Calculated properties

At the r2SCAN level, wurtzite beryllium oxide [P6₃mc, no. 186] shows a thermal expansion contribution to the band gap temperature coefficient at 300 K of -0.18 meV/K, a ΔEg from zero-point lattice expansion of -172 meV and a band gap shift at 300 K due to zero-point and thermal lattice expansion of -191 meV.
According to r2SCAN+U, olivine-type nickel(III) phosphate has a Ni rms displacement from equilibrium along a, ⟨u_a²⟩^(1/2), at 298 K of 0.066 angstrom, an rms displacement of Ni along the b axis at 298 K of 0.066 angstrom, a Ni c-axis RMS displacement at 298 K of 0.068 angstrom, a P rms displacement from equilibrium along a, ⟨u_a²⟩^(1/2), at 298 K of 0.062 angstrom, an rms displacement of P along the b axis at 298 K of 0.066 angstrom and a P c-axis RMS displacement at 298 K of 0.068 angstrom.
According to r2SCAN, ordered Ge₀.₁₂₅Si₀.₈₇₅ [P-43m, no. 215] has an elastic stiffness C11 of 163 GPa, an elastic stiffness C12 of 59.6 GPa and an elastic stiffness C44 of 80.3 GPa.
At the r2SCAN+U level, Cs₂KMnF₆ [I4/mmm, no. 139] shows a vibrational Helmholtz energy A_vib at 50 K of 36 meV per atom, a vibrational Helmholtz energy A_vib at 100 K of 32 meV per atom, a vibrational Helmholtz energy A_vib at 200 K of 12 meV per atom, a vibrational Helmholtz energy A_vib at 298 K of -19 meV per atom, a vibrational Helmholtz energy A_vib at 600 K of -152 meV per atom and a vibrational Helmholtz energy A_vib at 1000 K of -388 meV per atom.
At the r2SCAN with spin–orbit coupling level, holes in Pb3ZrTi2O9 [Cm] shows a S (600 K, doping 1e+18 cm⁻³) of 590 uV/K, a S (600 K, doping 1e+19 cm⁻³) of 392 uV/K, a S (600 K, doping 1e+20 cm⁻³) of 202 uV/K and a S (600 K, doping 1e+21 cm⁻³) of 57 uV/K.
According to r2SCAN, PbFCl-type strontium fluorobromide has a V/N of 22.0 Å3/atom.
According to r2SCAN, ZrPtGe [F-43m, no. 216] (at 300 kelvin) has a cubic anharmonic force as a percentage of the harmonic force at classical thermal displacements of 13, a Γ_4ph as a percentage of Γ_total for heat-carrying phonons of 3 and an off-diagonal contribution to lattice thermal conductivity in percent of 1.
According to HSE06 with spin–orbit coupling, CuGeAsS [R3m] has a ratio of electrical conductivity to relaxation time at 300 K without doping of 0.00081 ×10¹⁸ per Ω m s, a ratio of electrical conductivity to relaxation time at 600 K without doping of 0.10 ×10¹⁸ per Ω m s and a ratio of electrical conductivity to relaxation time at 900 K without doping of 0.73 ×10¹⁸ per Ω m s.